- surface-bound Ru(c-CH2CHCHCHCHCH) on Ru (0001): rev-vdW-DF2 adsorbate net charge from Bader charge analysis -0.26 e, adsorbate-induced work function change, one adsorbate per 1.02 nm² -1.06 eV, harmonic ν_max of the adsorbate 3043 cm⁻¹
- Cl substituting for Co at the coincidence interface of Si-terminated CoSi2(111) with β-Si3N4(0001), one solute atom per 0.49 nm², matched at 4:1 surface cells, rotated by 0°, Si3N4 strained by -1.2% and -1.2%: RPBE (remark: not checked against measurements; an idealized interface, with no sites tried inside the Si3N4; the solute relaxes over 1 Å off that site) segregation energy at the most stable site, relative to a substitutional site in bulk CoSi2 (negative = favorable segregation) -1.22 eV
- the reaction BH2I* → BH2* + I* on Cu(111): harmonic transition-state theory on r2SCAN+rVV10//rev-vdW-DF2 (remark: the same calculation in rev-vdW-DF2 missed its lab check on barriers; no saddle, as the path falls straight to the products; a reactant or product has no intact minimum) log10(k_rev/s⁻¹) at 300 °C, per site at unit coverages 7.4
- electron-induced heterolytic cleavage SiOF2 → SiOF⁺ + F⁻ in the gas phase: CCSD(T)//ωB97X-D3(BJ) (remark: not checked against measurements) thermochemical reaction threshold ΔE(0 K) 12.90 eV
- zincblende SiGe, Tc_Si center, ordered alloy, total magnetic moment 1 μB for q = 0 and 0 μB for q = -1: HSE06 charge-state transition level (−1/0) referenced to the VBM 0.43 eV, charge-state transition level (−1/0) under the CBM 0.66 eV
- a-SiO2 terminated by OH at an areal density of 4.1 nm⁻², band of the O-H stretch of OH bonded to Si (one mode per cell) at the reacting site after the step O-H* + O-Hf(NEtMe)3* → (O)2Hf(NEtMe)2* + HNEtMe (earlier: Hf(NEtMe)4 binds at O-H and loses NEtMe as HNEtMe), slab model with a cell area of 1.5 nm²: PBEsol (remark: not checked against measurements; one small patch, and a learned potential made the glass; the product may have lower forms) I_IR per cell (E ⊥ surface) 0.0 km/mol
- W-site-doped 2H-WS2 (P63/mmc) with an atomic ratio Ta/(W + Ta) of 2% (3.7×10²⁰ cm⁻³), non-SOC calculation, bulk layered phase, ordered array of charge-neutral dopants, undoped lattice constants from r2SCAN+rVV10: r2SCAN on r2SCAN+rVV10 geometries (remark: not checked against measurements) number of free holes contributed by each dopant atom 1
- fluorinated wurtzite ZnO (10-10) surface with an F coverage of 11.9 nm⁻², reaction Zn* + 2 F* + 2 HI(g) → Zn vacancy + ZnI2(g) + 2 HF(g) at a top Zn atom (originally bonded to 4 F and 1 O), in-plane supercell area: 1.34 nm2: ωB97M-V//r2SCAN+rVV10 (remark: r2SCAN+rVV10 missed its lab check on which materials etch; the surface is metastable, as it has a lower form) overall reaction energy per atom removed 0.80 eV
- w-aluminium nitride, Nb_Al center: G₀W₀@r2SCAN + r2SCAN relaxation energies (remark: less sure for a partly filled d or f shell; the host's gap may be too narrow; not converged with the cell's size; not checked against measurements) charge-state transition level (+1/+2) referenced to the VBM 3.11 eV
- hcp zinc metal, r2SCAN-relaxed structure: r2SCAN resistivity–mean free path product for transport along a, constant-λ approximation 10.4 ×10⁻¹⁶ Ω m², ρ₀λ product along c (constant mean free path approximation) 7.98 ×10⁻¹⁶ Ω m², ρλ product (constant mean free path, from the direction-averaged conductivity) 9.44 ×10⁻¹⁶ Ω m²
- a-HfO2 with an OH site density of 6.7 sites/nm², reaction HfCl4 → HfCl3* + Cl* at a full inhibitor layer of butanethiol (bound by BuSH + OH* → C4H9S* + H2O; 3.3 per nm²), less one molecule per cell,, cell footprint 1.19 nm², gas pressure set to 10 Pa: transition-state theory on HSE06-D3(BJ)//r2SCAN+rVV10 (remark: not checked against measurements; one patch of a glass that a learned potential made; with estimated vibrations) base-10 logarithm of the unimolecular rate constant from the adsorbed state in s⁻¹ at 250 °C 3.4
- adsorbate-free CoSi2(111) cut to expose an intact Si-Co-Si sandwich layer, surface Co atom (bonded to 7 Si, and to W of the adsorbate; 0.6 Å below the adsorbate-free surface's top heavy atom) beside reacted W(CO)6 (split into C5O5W (on Co and Si) and CO (on Co)), 0.91 nm⁻² coverage: RPBE ΔSCF on r2SCAN+rVV10 geometries (remark: its lab check passed, but had no case like this; other products may be lower) binding energy offset of the cobalt 2p3/2 photoemission peak from the substrate's own peak -0.18 eV